First-principles data

r2SCAN+rVV10 gives CaGeSI (space group P-3m1) (remark: without spin-orbit coupling) a calculated band gap of 0.0 eV.

r2SCAN predicts that thallium mercury sulfide (Tl<sub>2</sub>HgS<sub>4</sub>) (space group I-42m) has a bulk modulus of 29 GPa.

r2SCAN predicts that Cu<sub>2</sub>SCl (space group I-42d) has a least plasma energy over polarisations of 2.19 eV, a ratio of the second-greatest to the greatest of the three principal plasma energies of 0.65, a share of sunlight that a flat surface absorbs of 63 %, a transmittance of daylight through a film 200 nm thick of 7 %, a plasmonic quality −ε1/ε2 at 555 nm of 0.00 and a reflectance at 555 nm of 16 %.

HSE06 gives intermetallic HfIrBeGa (space group F-43m) a calculated band gap of 0.8 eV.

HSE06 predicts that Ga<sub>3</sub>Al<sub>6</sub>Sb<sub>5</sub>As<sub>4</sub> (space group C2) has a calculated least direct gap of 1.90 eV.

r2SCAN+rVV10 predicts that defect chalcopyrite CdAl<sub>2</sub>S<sub>4</sub> (space group I-4) has a formation energy of -1.2 eV per atom.

r2SCAN+rVV10 predicts that Be<sub>3</sub>TeSe<sub>2</sub> (space group Cc) has a magnetic moment of 0.0 μB per atom.

r2SCAN predicts that the (101) ThSi2-type BaGe<sub>2</sub> surface has a surface energy of 0.6 J/m².

r2SCAN+U predicts that TaV2O6(PO4) (space group P4/n) has a volume of 12 Å³ per atom.

r2SCAN predicts that a (10-1)-oriented surface of calcium nickel oxide (CaNi<sub>3</sub>O<sub>5</sub>) (space group P2<sub>1</sub>/m) has a work function of 3.8 eV.

r2SCAN gives intermetallic Sc<sub>2</sub>CoRh (space group P4/mmm) a formation energy of -0.7 eV per atom.

HSE06 predicts that barium bismuth aluminum oxide (Ba<sub>2</sub>BiAlO<sub>6</sub>) (space group Fm-3m) has a calculated band gap of 1.2 eV.

HSE06 predicts that AgGaSi<sub>2</sub>P<sub>4</sub> (space group I-4) has a calculated least direct gap of 1.88 eV and a calculated band gap with spin-orbit coupling of 1.83 eV.

r2SCAN gives intermetallic Sc<sub>4</sub>MgPdAu<sub>9</sub> (space group I4) a shear modulus of 44 GPa and a Young's modulus of 118 GPa.

r2SCAN+rVV10 gives a (100)-oriented surface of magnesium mercury selenide (MgHg<sub>3</sub>Se<sub>4</sub>) (space group P-43m) a surface energy of 0.3 J/m².

r2SCAN gives a (150)-oriented surface of yttrium copper gallium silicide (YCuGaSi) (space group Cmcm) a work function of 4.2 eV.